Computed values

Q: What does r²SCAN give for Mn$_3$Ni$_9$Ga$_4$ (P4/mmm)?
A: The ΔE$_f$ is -0.4 eV atom⁻¹.

Q: What does r2SCAN+rVV10 give for Ho$_2$Mg(102) surface (I4/mmm)?
A: The E$_{surf}$ is 1.1 J/m^2.

Q: What does r²SCAN give for CaRhAl (Pnma)?
A: The ΔE$_f$ is -0.7 eV atom⁻¹.

Q: What does phonons alone in r2SCAN, at 300 K give for ScCuSi (P-62m)?
A: The r2SCAN electron mean free path at 300 K is 15.8 nm.

Task: estimate the Meep, on r2SCAN+U with the gap of HSE06 result for MgNi$_4$O$_8$ (R-3m) (gap: HSE06, wavelength: 290, period: 150, width: 45, height: 225).
Answer: polarization contrast ratio of the wire grid at a wavelength of 290 nm 29.3 dB and wire grid polariser transmission at 290 nm 29 %

Q: What does HSE06 give for Gd$_3$YO$_6$ (Ia-3)?
A: The calculated direct gap E$_g$^dir is 5.32 eV.

Q: What does r²SCAN give for the (001) surface of CdZn3S4 (I-42m)?
A: The E$_{surf}$ is 0.7 J/m^2.

Q: What does r²SCAN give for orthorhombic LaGaO$_3$ (Pnma)?
A: The electronic contribution to the dielectric constant from r2SCAN is 4.63.

Task: estimate the r²SCAN result for Ta$_2$Au(201) surface (P4$_2$/mnm).
Answer: E$_{surf}$ 2.6 J/m^2

Q: What does r²SCAN give for La$_2$Pd$_4$GaGe$_3$ (P4mm)?
A: The theoretical density is 8.42 g cm⁻³, the energy relative to competing phases is 21 meV atom⁻¹, the cohesive energy (E$_{coh}$) is 4.75 eV atom⁻¹ and the electronic DOS g(E$_F$) is 0.66 per eV per atom.

Task: estimate the r²SCAN result for Nb$_2$CS MAX phase.
Answer: bulk modulus K 197 GPa

Q: What does Boltzmann equation in the hybrid HSE06 give for Mn(SeO$_3$)$_2$ (P2$_1$/c) (remark: without scattering by spins)?
A: The lattice thermal conductivity anisotropy ratio κ$_{max}$/κ$_{min}$ at 300 K (BTE, HSE06) is 2.43, the lattice thermal conductivity along the least conductive direction at 300 K (BTE, HSE06) is 6.55 W/(m K), the orientationally averaged κ$_{ph}$ at T = 300 K from the BTE with HSE06 force constants is 10.96 W/(m K) and the isotropically averaged κ$_{ph}$ for 50 nm grains at 300 K at the HSE06 level is 5.1 W/(m K).

Q: What does HSE06 give for CuGaAl4Se8 (P-42m)?
A: The calculated VBM–CBM gap is 2.0 eV.

Q: What does Boltzmann equation in r2SCAN+rVV10, with Hg's mass set to 112.4 give for Cu2HgSiTe2Se2 (Fmm2) (temperature: 300, mass of: Hg, mass: 112.4)?
A: The directionally averaged κ$_L$ at 300 K from the r2SCAN phonon BTE with one element's mass altered is 1.10 W/(m K), the largest principal value of the r2SCAN BTE lattice thermal conductivity tensor at 300 K with the mass of one element artificially altered is 1.31 W/(m K), the lowest directional κ$_L$ at 300 K (r2SCAN, phonon BTE, mass of one element altered) is 0.87 W/(m K), the lattice thermal conductivity anisotropy κ$_{max}$/κ$_{min}$ at 300 K with one element's mass changed (BTE, r2SCAN) is 1.49, the orientationally averaged lattice thermal conductivity κ$_l$ at 300 K with monoisotopic elements and mass substitution on one species (Peierls–Boltzmann equation, r2SCAN) is 1.11 W/(m K) and the mean fractional linewidth ⟨Γ/ω⟩ at T = 300 K from the phonon BTE (r2SCAN, one element assigned a different mass) is 4.58 %.

Q: What does r²SCAN give for TlPr3O6 (Ia-3) (remark: 4f moments left out)?
A: The total magnetic moment per atom is 0.0 μ_B/atom.

Task: estimate the r²SCAN result for Cu2NiO2 (C2/c).
Answer: G-modulus 23 GPa and elastic modulus 64 GPa

Q: What does r²SCAN give for Ba$_3$O$_2$Cl (C2/m) (remark: the magnetic order is undecided)?
A: The maximum local magnetic moment is 0.02 μ_B, the J$_s$ is 0.03 T and the modulus of the electron spin polarization P(E$_F$) is 13 %.

Task: estimate the r2SCAN+rVV10 result for CsAsTe$_2$(021) surface (P2$_1$/c).
Answer: E$_{surf}$ 0.2 J/m^2

Task: estimate the HSE06 result for HgIn$_2$Se$_3$ (R3m) (remark: without spin-orbit coupling).
Answer: calculated VBM–CBM gap 0.1 eV

Q: What does r2SCAN+rVV10 give for Sr2Ca2As2O (I4/mmm)?
A: The atomic volume is 24 Å³/atom.

Task: estimate the r²SCAN result for CaGd2O4 (Fd-3m).
Answer: r2SCAN BTE mean free path Λ$_{50}$ at 50% thermal conductivity accumulation at 300 K 147.0 nm and four-phonon scattering rate of heat-carrying phonons normalized to their total rate at 300 K (Boltzmann equation, r2SCAN functional) 4.5 %

Q: What does HSE06 give for MnTi2S6 (P-31m)?
A: The calculated VBM–CBM gap is 0.7 eV.

Q: What does r2SCAN+rVV10 give for CuS$_2$ (Pnnm)?
A: The reflectance contrast between polarisations at 633 nm is 33 points.

Task: estimate the r2SCAN, for the best-conducting or the mean polarisation result for murchisite (Cr$_5$S$_6$) (remark: above a zero of ε1 at 1.35 eV that is too damped to count).
Answer: lowest plasmon energy ħω_p (highest-conductivity or averaged polarization) 21.61 eV